{"formula": "the gas-phase silylation IrCl(CO)3 + SiH4 → Ir(SiH3)(CO)3 + HCl", "xc": "CCSD(T)//ωB97X-D3(BJ)", "remark": "not checked against measurements", "reaction enthalpy at 298 K [kJ/mol]": 34.3}
{"formula": "gas-phase reaction Ti(OtBu)4 + NH3 → Ti(NH2)(OtBu)3 + tBuOH", "xc": "r2SCAN-D4//PBE0-D3(BJ)", "remark": "not checked against measurements", "reaction enthalpy at 298 K [kJ/mol]": 77.1}
{"formula": "gas-phase reaction SiI3CH2CHCH2 → CH2CHCH2I + SiI2", "xc": "rev-vdW-DF2//PBE0-D3(BJ)", "remark": "not checked against measurements", "reaction enthalpy at 298 K [kJ/mol]": 229.3}
{"formula": "gas-phase reaction between ZrCl₄ and atomic H yielding ZrCl₃ and HCl by abstraction", "xc": "PBE0-D3(BJ)//ωB97X-D3(BJ)", "remark": "the same calculation in ωB97M-V missed its lab check on transition metals' reaction enthalpies", "reaction enthalpy at 298 K [kJ/mol]": 50.5}
{"formula": "gas-phase reaction SiH2I2 → SiI2 + H2", "xc": "ωB97M(2)//PBE0-D3(BJ)", "reaction enthalpy at 298 K [kJ/mol]": 138.5}
{"formula": "gas-phase reaction Ag(iPr-amd) + H2O → Ag(OH) + HiPr-amd", "case": "iPr-amd: N,N'-diisopropylacetamidinato", "xc": "CCSD(T)//PBE0-D3(BJ)", "remark": "not checked against measurements", "reaction enthalpy at 298 K [kJ/mol]": 66.6}
{"formula": "gas-phase reaction Ru(dmpd)2 + H2 → Ru(dmpd)H + Hdmpd", "case": "dmpd: 2,4-dimethylpentadienyl", "xc": "r2SCAN-D4//PBE0-D3(BJ)", "remark": "not checked against measurements", "reaction enthalpy at 298 K [kJ/mol]": 223.8}
{"formula": "GaF₃ + HCOOH → Ga(HCOO)F₂ + HF (gas-phase protonolysis)", "xc": "ωB97M-V//ωB97X-D3(BJ)", "reaction enthalpy at 298 K [kJ/mol]": -49.1, "Gibbs energy of reaction at 100 °C and 1 bar [kJ/mol]": -39.1, "Gibbs energy of reaction at 200 °C and 1 bar [kJ/mol]": -36.5, "Gibbs energy of reaction at 300 °C and 1 bar [kJ/mol]": -34.2, "Gibbs energy of reaction at 400 °C and 1 bar [kJ/mol]": -31.9}
{"formula": "gas-phase reaction Si(CH3)3(NHSi(CH3)3) + SiCl(OSiH3)3 → SiCl(CH3)3 + Si(CH3)3(NHSi(OSiH3)3)", "case": "second reactant: a molecular model of a chloride; surface modeled: silica", "xc": "PBE0-D3(BJ)//ωB97X-D3(BJ)", "remark": "not checked against measurements", "reaction enthalpy at 298 K [kJ/mol]": -35.2}
{"formula": "gas-phase abstraction Ni(acac)2 + CH3 → Ni(CH3C(O)CHC(CH2)O)(acac) + CH4", "case": "acac: acetylacetonate", "xc": "PBE0-D3(BJ)//ωB97X-D3(BJ)", "remark": "the same calculation in ωB97M-V missed its lab check on transition metals' reaction enthalpies; a ground state's spin is unsure", "reaction enthalpy at 298 K [kJ/mol]": -48.2}
{"formula": "gas-phase reaction between ReF₆ and atomic H yielding ReF₅ and HF by abstraction", "xc": "PBE0-D3(BJ)//ωB97X-D3(BJ)", "remark": "the same calculation in ωB97M-V missed its lab check on transition metals' reaction enthalpies; strong spin-orbit coupling is left out", "reaction enthalpy at 298 K [kJ/mol]": -181.6}
{"formula": "gas-phase reaction H2O + cyclo[OSiH2OSiH2OSiH2] → HOSiH2OSiH2OSiH2OH", "case": "second reactant: a molecular model of a siloxane ring of three Si; surface modeled: silica", "xc": "PBE0-D3(BJ)//ωB97X-D3(BJ)", "remark": "not checked against measurements", "reaction enthalpy at 298 K [kJ/mol]": -22.1}